DFT results

When Mo9Ge (R-3m) (non-spin-polarized) is calculated with DFT-r2SCAN, the mean atomic volume is 15.5 A^3/atom.
When L10 CoPt (P4/mmm) is calculated with DFT-r2SCAN, the compression modulus is 230 GPa.
We ran DFT-r2SCAN on ordered Ba0.5Ca0.5S (P-3m1) and found that its mean atomic volume is 27.9 A^3/atom.
When Ta6GeBi (F4132) is calculated with DFT-r2SCAN, the magnetic moment per atom is 0.00 Bohr magnetons per atom.
When LiSc2CuGaH (P4/nmm) is calculated with DFT-r2SCAN, the G is 37 GPa and the tensile modulus is 94 GPa.
We ran r²SCAN+U on NiVCl6 (R3) and found that its ΔE_f is -1.14 eV per atom.
When AlTiTaN4 (P4122) is calculated with DFT-r2SCAN, the magnetic moment per atom is 0.00 Bohr magnetons per atom.
We ran DFT-r2SCAN on AuInGa2O6 (P-1) and found that its magnetic moment per atom is 0.00 Bohr magnetons per atom.
We ran DFT-r2SCAN on beta-Si3N4 and found that its compression modulus is 255 GPa. When it is measured, the bulk modulus is 234 GPa (β, ceramic, hot-pressed, textured).
When BaCo2O4 (I41/a) is calculated with DFT-HSE06, the HSE06 mean altermagnetic band splitting is 0.075 eV.
We ran r²SCAN+rVV10 on NiTeSe5 (P1) and found that its ΔE_f is -0.07 eV per atom.
When Cr4MnAl2 (I4/mmm) is calculated with DFT-r2SCAN, the calculated band gap E_g is 0.00 eV.
When the (01-13) surface of Th2PaAuAs2 (P-3m1) is calculated with r²SCAN+rVV10, the surface energy per unit area is 1.31 J/m².
When Ti3Ta2N4 (C2) is calculated with DFT-r2SCAN, the G is 130.3 GPa and the tensile modulus is 340 GPa.
When Mn6InSb (P-6m2) is calculated with DFT-r2SCAN, the compression modulus is 68 GPa.
We ran DFT-r2SCAN on Co3Pt4Sb (P4/mmm) and found that its mean atomic volume is 14.4 A^3/atom.
We ran DFT-r2SCAN on HfFe7Co8 (Pm-3m) and found that its compression modulus is 190 GPa.
We ran DFT-HSE06 on AlBO3 (Pbcn) and found that its calculated band gap E_g is 8.01 eV.
We ran DFT-r2SCAN on BaRh2Si2 (C2/c) and found that its magnetic moment per atom is 0.00 Bohr magnetons per atom.
We ran r²SCAN+rVV10 on Ta3Si (Pnma) (no spin) and found that its theoretical density is 14.25 g/cc, its cohesive energy per atom is 7.95 eV per atom and its density of states at the Fermi level is 0.347 per eV per atom. Experiment gives Ta3Si (PTi3 type, P42/n) a density of 14.11 g/cm³.
We ran r²SCAN+rVV10 on LaCr2As2 (I4/mmm) and found that its ΔE_f is -0.83 eV per atom.
When ScZrO3 (R32) is calculated with DFT-r2SCAN, the theoretical density is 4.98 g/cc, the decomposition energy ΔE_d (compound minus competing phases) is 160 meV per atom, the cohesive energy per atom is 7.12 eV per atom and the density of states at the Fermi level is 0.31 per eV per atom.
When hausmannite (Mn3O4) is calculated with a study of an altermagnet's splitting in HSE06 (with r²SCAN+U's k-mesh correction) (remark: from a coarse k-mesh), the HSE06 mean altermagnetic band splitting is 0.037 eV.
We ran DFT-r2SCAN on HfMnZn2 (I4/mmm) and found that its mean atomic volume is 15.9 A^3/atom.